Simulation summary

Within DFT (r2SCAN), RuOs2Pd4 intermetallic (C2/m) is found to have a calculated density of 14.93 g/cc, a mean nearest-neighbour (NN) spacing of 2.625 Å, a lattice constant a of 8.733 Å, a unit cell dimension b of 3.816 Å, a lattice constant c of 6.113 Å and a conventional unit-cell parameter β of 97.84 degrees.

Within DFT-LDA, the (010) surface of InAl2NAs2 (Cm) (5.6 Å film) is found to have an electron affinity χ of 4.58 eV.

Within DFT (PBEsol), In substituting for Sn in YRh2Sn (I4/mmm) (1 in 8) is found to have an electronic DOS in a window of about ±0.4 eV centered on the Fermi energy of 0.413 states/eV per atom.

A vanadium-for-Sn substitution in a sheet of Hf2SnSe6 (hafnium tin selenide) (1 of 4 replaced) was studied in hybrid DFT (HSE06), where its substitution energy E_sub equals -1.56 eV.

A Br-for-Cl substitution (Br(Cl)) (next to 1 Co) in Cs3CoCl5 (cesium cobalt chloride) (I4/mcm) (1 of 20 replaced) was studied in WC, where its net spin magnetisation per cell equals 12 Bohr magnetons and its maximum local spin moment equals 2.453 Bohr magnetons.

Within DFT (PBEsol), Cu2GeSSe2 (Imm2) is found to have a volume per atom of 20.1 A^3/atom.

The (100) surface of HgC4N2H4Br2 (C2/m) (11.9 Å film) was studied in hybrid DFT (HSE06) (remark: doubtful: this method may have relaxed the cell to another structure than the given one), where its electron affinity χ equals 2.81 eV.

Cu substituting for Ga in Mn2Ir2Co2GaSi (P-4m2) (1 in 4) was studied in DFT (r2SCAN), where its lattice constant a equals 4.126 Å, its lattice constant c equals 5.885 Å, its average nearest-neighbor distance at the 8-coordinate dopant site equals 2.581 Å and its change in average atomic volume equals -0.494 %.

A neutral In-on-Ge antisite defect (In(Ge)) in Sr3AuIn3Ge2 (strontium gold indium germanide) (P31m) (supercell of 27 atoms) was studied in DFT (r2SCAN), where its electronic DOS in a window of about ±0.4 eV centered on the Fermi energy equals 0.289 states/eV per atom.

A neutral In-on-Rh antisite in SrRhZnIn (R3m) (32-atom cell) was studied in r2SCAN+SOC (remark: doubtful: the average over energy may be far from the value at the Fermi level itself, and can even change the other way), where its electronic DOS in a window of about ±0.4 eV centered on the Fermi energy equals 0.532 states/eV per atom.

The (001) surface of BiBrMnSe2 (Pnma) (12.7-Å-thick slab) was studied in r2SCAN+rVV10 (remark: not the ground state), where its IP equals 4.59 eV.

CaCoO2 (calcium cobalt oxide) (Cmmm) was studied in hybrid DFT (HSE06), where its net magnetic moment μ equals 0.75 Bohr magnetons per atom.

The (101) surface of ScMo2Al4 (I4/mmm) (12.3 Å film) was studied in hybrid DFT (HSE06), where its E_vac − EF equals 4.54 eV.

The (010) surface of IrAg2Zn8 (Immm) (10.1 Å film) was studied in HISS, where its calculated bandgap equals 0.00 eV.

Sn substituting for V in corundum-type V2O3 (R-3c) (1 in 16) was studied in DFT (r2SCAN), where its lattice constant a equals 5.018 Å, its lattice constant c equals 14.02 Å, its average nearest-neighbor distance at the 6-coordinate dopant site equals 2.065 Å and its change in average atomic volume equals 1.865 %.

Within r2SCAN+SOC, SrZn11 intermetallic (I4_1/amd) is found to have an electronic DOS in a window of about ±0.4 eV centered on the Fermi energy of 0.181 states/eV per atom.

Ni7AgAu4In4 intermetallic (P-43m) was studied in DFT (PBEsol), where its formation energy per atom equals -0.10 eV per atom.

Within rVV10, a two-dimensional (2D) nanosheet of BiNO4 (Aem2) (1 layer thick) is found to have an energy of cleavage of 0.32 J m⁻².

Within PET-MAD-S 1.6 (machine-learned potential), Ti3VC3 (titanium vanadium carbide) (Cmcm) is found to have a formation energy per atom of -0.88 eV per atom.

A neutral Zr-on-Ru antisite defect (Zr(Ru)) in Zr2RuGe2 (zirconium ruthenium germanide) (P4/mbm) (supercell of 30 atoms) was studied in r2SCAN+rVV10, where its electronic DOS in a window of about ±0.4 eV centered on the Fermi energy equals 0.484 states/eV per atom.

Within DFT (r2SCAN), a neutral Mn-on-Pd antisite defect (Mn(Pd)) (4-fold site) in Ca2MnPd3As4 (calcium manganese palladium arsenide) (P-4m2) (vs. pure elements, 30 atoms/cell) is found to have an E_form of 0.37 eV.

Within rev-vdW-DF2, Mo3ReS6Te2 (Pmm2) (remark: doubtful: it includes the strain energy of another functional's geometry) is found to have a formation energy per atom of -0.68 eV per atom.

Within DFT (PBEsol), Ir2CoNi (I4/mmm) is found to have a compression modulus of 307 GPa.

A Pb-for-As substitution (Pb(As)) (next to 1 As, 2 Co and 1 Fe) in FeCoAs4 (iron cobalt arsenide) (P2/m) (1 of 16 replaced) was studied in hybrid DFT (HSE06) (remark: doubtful: the average over energy may be far from the value at the Fermi level itself, and can even change the other way), where its electronic DOS in a window of about ±0.4 eV centered on the Fermi energy equals 0.131 states/eV per atom.

Within DFT-LDA, HgPb2Se2SnTe2 (P2/m) (remark: doubtful: it includes the strain energy of another functional's geometry) is found to have a formation energy per atom of -0.30 eV per atom.

Within MS0, the (100) surface of AsCa2MgSb (Cmc2_1) (4.4-Å-thick slab) is found to have an IP of 3.55 eV.

The (100) surface of Au3CuIn intermetallic (Pmmn) (8.3-Å-thick slab) was studied in DFT (PBEsol), where its E_vac − EF equals 4.63 eV.

BaMgAu2Zn (I-4m2) was studied in PET-OMAD-S (machine-learned potential), where its volume per atom equals 23.1 A^3/atom.

Hf2CSb (R-3m) was studied in r2SCAN+SOC, where its electronic DOS in a window of about ±0.4 eV centered on the Fermi energy equals 0.495 states/eV per atom.

Within hybrid DFT (HSE06), In5PS3Sb2 (Pmm2) is found to have a calculated density of 4.540 g/cc, a mean nearest-neighbour (NN) spacing of 2.537 Å, a lattice constant a of 4.294 Å, a unit cell dimension b of 13.00 Å, a lattice constant c of 6.191 Å and an average distance from Sb to its 4 nearest neighbors of 2.783 Å.

The (110) surface of Ca2Ru3O8 (calcium ruthenium oxide) (C2/m) (14.9-Å-thick slab) was studied in DFT (r2SCAN), where its net magnetic moment μ equals 0.26 Bohr magnetons per atom.

The (110) surface of lautite (CuAsS) (Pnma) (7.1 Å film) was studied in vdW-DF3-opt2, where its electronic DOS in a window of about ±0.2 eV centered on the Fermi energy equals 0.149 states/eV per atom.